MgYAu2 (P63/mmc)
functional: r2SCAN+SOC
formation energy from the elements: -0.86 eV per atom

tetragonal Pb₃PtBa (I4mm)
functional: PBEsol
computed energy gap: 0.00 eV

trigonal ordered In₀.₅Ga₀.₅As₀.₅Sb₀.₅ (P3m1)
functional: r2SCAN+SOC
DOS near E_F (about ±0.2 eV): 0.060 states/eV per atom

tetragonal HfS (I4₁md)
functional: vdW-DF3-opt1
remark: without LO-TO splitting
highest Γ-point phonon frequency: 358 cm^-1

paramontroseite VO2 (Pnma), -1% biaxial strain in the (001) plane
functional: PBEsol
magnetic moment: 0.33 μ_B/atom

rhombohedral Ga₂In₃N₄As (R3m), +2.25% uniaxial strain along [0001]
functional: PBEsol
remark: without LO-TO splitting
highest Γ-point phonon frequency: 622 cm^-1

orthorhombic ordered BaMgSe₁.₅S₀.₅ (Pmm2)
functional: HSE06
formation energy from the elements: -1.86 eV per atom

tetragonal ordered KCsS₀.₅Se₀.₅ (P4mm)
functional: vdW-DF-cx
remark: doubtful
hole effective mass m_h* harmonically averaged over directions: 1.900 m0